Task: estimate the B2GP-PLYP-D3(BJ)//ωB97X-D3(BJ) result for gaseous ReO2H (name: hydridodioxorhenium) (remark: not checked against measurements).
Answer: vertical electron detachment energy of the anion 2.47 eV

Q: What does PBE0-D3(BJ)//ωB97X-D3(BJ) give for gaseous InMe2(dmp) (name: (3-dimethylaminopropyl)dimethylindium (DADI)) (remark: not checked against measurements; the ion is at best metastable)?
A: The vertical detachment energy of the rearranged anion is 1.06 eV.

Task: estimate the PBE0-D3(BJ)//ωB97X-D3(BJ) result for gaseous BH3(OMe2) (name: (dimethyl ether)trihydridoboron) (remark: not checked against measurements; the ion is at best metastable).
Answer: anion vertical detachment energy (anion consists of loosely bound fragments) 0.41 eV

Q: What does PBE0-D3(BJ)//ωB97X-D3(BJ) give for gaseous Zr(NEtMe) (name: (ethylmethylamido)zirconium) (remark: not checked against measurements)?
A: The vertical electron detachment energy of the anion is 0.64 eV.

Q: What does r2SCAN-D4//ωB97X-D3(BJ) give for gaseous Co(NO) (name: nitrosylcobalt) (remark: not checked against measurements; not a one-electron transition, so may not be a spectrum's first strong band)?
A: The vertical electron detachment energy of the anion is 1.41 eV.

Q: What does ωB97M-V//ωB97X-D3(BJ) give for gaseous AlH(OH2) (name: aquahydridoaluminium) (remark: not checked against measurements)?
A: The anion vertical detachment energy (anion consists of loosely bound fragments) is 0.45 eV.

Q: What does r2SCAN-D4//ωB97X-D3(BJ) give for gaseous ZrCl(NH2) (name: amidochlorozirconium) (remark: not checked against measurements)?
A: The vertical electron detachment energy of the anion is 0.78 eV.

Task: estimate the B2GP-PLYP-D3(BJ)//ωB97X-D3(BJ) result for gaseous CoH2F (name: fluorodihydridocobalt) (remark: not checked against measurements; a structure keeps a stray imaginary mode; not a one-electron transition, so may not be a spectrum's first strong band).
Answer: vertical electron detachment energy of the anion 3.28 eV

Q: What does PBE0-D3(BJ)//ωB97X-D3(BJ) give for gaseous TaCl2Br (name: bromodichlorotantalum) (remark: not checked against measurements)?
A: The vertical electron detachment energy of the anion is 1.86 eV.

Task: estimate the PBE0-D3(BJ)//ωB97X-D3(BJ) result for gaseous HfCl(NH2)3 (name: triamidochlorohafnium) (remark: not checked against measurements; the ion is at best metastable).
Answer: vertical electron detachment energy of the anion 1.04 eV

Task: estimate the B2GP-PLYP-D3(BJ)//ωB97X-D3(BJ) result for gaseous HfF4(NH3) (name: amminetetrafluorohafnium) (remark: not checked against measurements; the ion is at best metastable).
Answer: anion vertical detachment energy (anion consists of loosely bound fragments) 2.36 eV

Task: estimate the B2GP-PLYP-D3(BJ)//ωB97X-D3(BJ) result for gaseous IrI (name: iridium monoiodide) (remark: not checked against measurements; a ground state's spin is unsure; probably a little low, as the bonds to iodine come out too short).
Answer: vertical electron detachment energy of the anion 2.11 eV

Q: What does PBE0-D3(BJ)//ωB97X-D3(BJ) give for gaseous Ti(NH2)(NMe2) (name: amido(dimethylamido)titanium) (remark: not checked against measurements)?
A: The vertical electron detachment energy of the anion is 0.31 eV.

Q: What does B2GP-PLYP-D3(BJ)//ωB97X-D3(BJ) give for gaseous Co(allyl)(CO) (name: (allyl)(carbonyl)cobalt) (remark: not checked against measurements; spin-contaminated; not a one-electron transition, so may not be a spectrum's first strong band)?
A: The vertical electron detachment energy of the anion is 1.29 eV.

Q: What does r2SCAN-D4//ωB97X-D3(BJ) give for gaseous HfI(NMe2)3 (name: tris(dimethylamido)iodohafnium) (remark: not checked against measurements; probably a little low, as the bonds to iodine come out too short; the ion is at best metastable)?
A: The vertical electron detachment energy of the anion is 1.07 eV.

Task: estimate the r2SCAN-D4//ωB97X-D3(BJ) result for gaseous WOCl2 (name: dichlorooxotungsten) (remark: not checked against measurements).
Answer: vertical electron detachment energy of the anion 1.90 eV